First-principles data

Q: What does mBEEF give for Fe on the Al site (FeAl) in AgAlO2 (silver aluminum oxide) in No. 33 (site fraction 1/8)?
A: The net spin magnetisation per cell is 5 μB and the highest spin moment of any atom is 4.034 μB.

Q: What does AM05 give for P on the Te site (PTe) in LiNaTe in No. 62 (site fraction 1/8)?
A: The net spin magnetisation per cell is 0.941 μB and the highest spin moment of any atom is 0.224 μB.

Task: estimate the r²SCAN+D4 result for a neutral Zn vacancy (VZn) (site 4 of 4) in Zn4CdTe5 in No. 8 (supercell size: 30 atoms) (remark: doubtful).
Answer: net spin magnetisation per cell 0.419 μB and highest spin moment of any atom 0.043 μB

Task: estimate the TPSS result for neutral antisite Ir on the Ta sublattice (IrTa) in IrTaO4 in No. 12 (supercell size: 48 atoms) (remark: doubtful: the moment doesn't fit the electron count, so bands are partly filled on this k-mesh).
Answer: net spin magnetisation per cell 1.334 μB and highest spin moment of any atom 0.374 μB

Task: estimate the r²SCAN-L result for Ru on the Mo site (RuMo) in molybdic oxide-II in No. 11 (site fraction 1/8).
Answer: net spin magnetisation per cell 2 μB and highest spin moment of any atom 0.982 μB

Q: What does PBEsol give for Sb on the Se site (SbSe) (site 3 of 3) in a sheet of In4Se3S (site fraction 1/12)?
A: The net spin magnetisation per cell is 1 μB and the highest spin moment of any atom is 0.228 μB.

Q: What does PBEsol give for Ga on the Sn site (GaSn) in a sheet of SnSe (tin(II) selenide) (site fraction 1/18) (remark: doubtful)?
A: The net spin magnetisation per cell is 0.500 μB and the highest spin moment of any atom is 0.086 μB.

Task: estimate the PBE0-1/3 result for Mn substituting for Ga (site 3 of 4) in InGa4N5 in Cm (1 in 12).
Answer: net spin magnetisation per cell 4 μB and highest spin moment of any atom 3.499 μB

Task: estimate the BEEF-vdW result for As substituting for Ag in AgAlS2 in P3m1 (1 in 9).
Answer: net spin magnetisation per cell 1.999 μB and highest spin moment of any atom 0.497 μB

Q: What does r²SCAN give for Bi on the Re site (BiRe) in ReBaF6 in No. 166 (site fraction 1/8)?
A: The net spin magnetisation per cell is 20 μB and the highest spin moment of any atom is 1.735 μB.

Task: estimate the HSE12s result for Cu substituting for Zn in MnZnSnSe4 in Imma (1 in 4).
Answer: net spin magnetisation per cell 18.52 μB and highest spin moment of any atom 4.579 μB

Q: What does MS0 give for N substituting for O (2-fold site) in SrH2PbO2Br2 in Cm (1 in 16)?
A: The net spin magnetisation per cell is 1 μB and the highest spin moment of any atom is 0.548 μB.

Q: What does r²SCAN give for Ni substituting for Mg in antifluorite Mg2Ge in Fm-3m (1 in 32) (remark: doubtful: the moment doesn't fit the electron count, so bands are partly filled on this k-mesh)?
A: The net spin magnetisation per cell is 0.889 μB and the highest spin moment of any atom is 0.719 μB.

Q: What does HLE17 give for a neutral Al vacancy in a sheet of AlOCl (24-atom cell) (remark: doubtful)?
A: The net spin magnetisation per cell is 3 μB.

Q: What does SCAN+rVV10 give for Sb on the Ti site (SbTi) (site 2 of 3) in Ti3HfO8 in No. 8 (site fraction 1/9)?
A: The net spin magnetisation per cell is 0.926 μB and the highest spin moment of any atom is 0.140 μB.

Q: What does PBEsol give for a neutral Ac vacancy (VAc) in a sheet of PtAcI (supercell size: 24 atoms) (remark: doubtful)?
A: The net spin magnetisation per cell is 0.328 μB and the highest spin moment of any atom is 0.040 μB.